According to r²SCAN+rVV10, KMgF3(110) [Pm-3m] on top of ZnCN2(110) [I-42d] has a work per unit area to separate the interface into two free surfaces of 0.62 J m-2, a shortest film–substrate distance of 2.03 angstrom and an interface dipole potential of -0.95 eV.

According to r²SCAN+rVV10, TiSi2(010) [Cmcm] on top of Zn2SnO4(100) [Imma] [spinel (110)] has a shortest film–substrate distance of 1.85 angstrom and an interface dipole potential of -0.34 eV.

At the a dielectric-dependent hybrid + SOC level, the junction between KNbO3 and PbHfO3 grown on SrHf0.5Ti0.5O3(001) shows a VBM of KNbO3 relative to PbHfO3 of -0.695 eV, a calculated bandgap of KNbO3 of 2.889 eV and a calculated bandgap of PbHfO3 of 3.058 eV.

At the r²SCAN with HSE06 band edges level, the NbTc–HfO2 interface (remark: a learned potential made the glass; doubtful) shows a p-type SBH of 4.063 eV.

According to r2SCAN, a Si0.6Ho0.4O1.8/4H-SiC gate stack (remark: a learned potential made the glass) has a gate dielectric density of 4.749 g/cm³ and an ε∞ of the gate dielectric of 2.756.

At the r²SCAN+rVV10 with HSE06 band edges level, monolayer TiS3 on Mo(111) (remark: the sheet didn't stay whole; this method failed a lab check: a barrier's change between two contacts, against spectra) shows an n-type SBH of 0.06 eV and a p-type SBH of 1.055 eV.

According to r²SCAN+rVV10, FeCo(110) [Pm-3m] on top of La2O3(01-11) [P-3m1] (remark: this method failed a lab check: work of separation) has a work per unit area to separate the interface into two free surfaces of 1.39 J m-2.

According to r2SCAN, a MgCu2/AlN(0001) Schottky contact has a specific interface energy γi of 1.76 J m-2.

At the r²SCAN+rVV10 level, SrN2O6(100) [Pa-3] on top of ZnTiO3(10-14) [R-3] shows a work per unit area to separate the interface into two free surfaces of 0.55 J m-2, a shortest film–substrate distance of 2.09 angstrom and an interface dipole potential of 0.18 eV.

At the r²SCAN+rVV10 level, I-42d CuInSe2(110) on F-43m CuI(110) (remark: not checked against measurements) shows a VBM of CuInSe2 relative to CuI of -0.20 eV and a CBM of CuInSe2 relative to CuI of -1.72 eV.

According to r²SCAN+rVV10 with HSE06 band edges, the Al(110)/single-layer SnS contact (remark: this method failed a lab check: a barrier's change between two contacts, against spectra) has an n-type SBH of 0.74 eV and a p-type SBH of 1.398 eV.

According to r²SCAN+rVV10 with HSE06 band edges, the CaCrO4(110) [I4_1/amd]/SrCaSi(100) [Pnma] heterointerface has a VBM of CaCrO4 relative to SrCaSi of -2.73 eV and a CBM of CaCrO4 relative to SrCaSi of -0.01 eV.

According to r²SCAN+rVV10 with HSE06 band edges, a Nb5Ge3(110) [I4/mcm] contact on BaTiF6(01-12) [R-3m] (remark: this method failed a lab check: a barrier's change between two metals on one substrate) has an n-type SBH of 0.53 eV and a p-type SBH of 6.11 eV.

According to r²SCAN+rVV10, PtIn2(110) [Fm-3m] on top of GaSb(110) [F-43m] has a shortest film–substrate distance of 2.67 angstrom and an interface dipole potential of 0.15 eV.

At the r²SCAN with HSE06 band edges level, a CaSi/ZnO(0001) Schottky contact (remark: this method failed its lab check) shows an n-type SBH of -1.02 eV and a p-type SBH of 3.52 eV.

According to r²SCAN with hybrid band edges, a Ge0.7Si0.3O1.71N0.19/4H-SiC gate stack (remark: a learned potential made the glass) has a valence band offset (barrier for holes from 4H-SiC into Ge0.7Si0.3O1.71N0.19) of 2.466 eV.

At the r²SCAN+rVV10 with HSE06 band edges level, a HoRh(110) [Pm-3m] contact on KCl(100) [Fm-3m] (remark: this method failed a lab check: a barrier's change between two metals on one substrate; 4f levels left out) shows an n-type SBH of 1.03 eV and a p-type SBH of 5.57 eV.

According to a dielectric-dependent hybrid + SOC, the junction between PbTi0.5Sn0.5O3 and BaSn0.25Hf0.75O3 grown on Sr0.5Pb0.5ZrO3(001) (remark: this method failed a lab check: barrier for electrons) has a CBM of BaSn0.25Hf0.75O3 relative to PbTi0.5Sn0.5O3 of 2.069 eV.

At the r2SCAN level, a Si0.8Ta0.2O1.8N0.2/4H-SiC gate stack (remark: a learned potential made the glass) shows a gate dielectric density of 3.296 g/cm³ and an ε∞ of the gate dielectric of 2.526.

According to r²SCAN+rVV10 with HSE06 band edges, R-3c AlF3(01-12) on P63mc GaN(10-10) has a VBM of AlF3 relative to GaN of -5.28 eV and a CBM of AlF3 relative to GaN of 2.27 eV.

At the r²SCAN+rVV10 level, Cu(001) on HfN(001) (rock salt structure) shows a reversible work per unit area to separate the interface into two free surfaces of 2.66 J m-2, a work of adhesion (limited to the metal's work of cohesion) of 2.66 J m-2, a contact angle of 71 ° and a metal–substrate distance of 2.34 angstrom.

At the r2SCAN level, a HfC/AlGaAs2(001) Schottky contact shows a specific interface energy γi of 0.74 J m-2.

According to r²SCAN+rVV10, Zn(0001) on RuO2(100) (rutile structure) (remark: this method failed its lab check) has a reversible work per unit area to separate the interface into two free surfaces of 1.43 J m-2, a work of adhesion (limited to the metal's work of cohesion) of 1.15 J m-2 and a contact angle of 0 °.

At the r²SCAN+rVV10 with HSE06 band edges level, the GaSe(0001) [P-6m2]/CdF2(111) [Fm-3m] heterointerface shows a VBM of GaSe relative to CdF2 of 3.32 eV and a CBM of GaSe relative to CdF2 of -0.13 eV.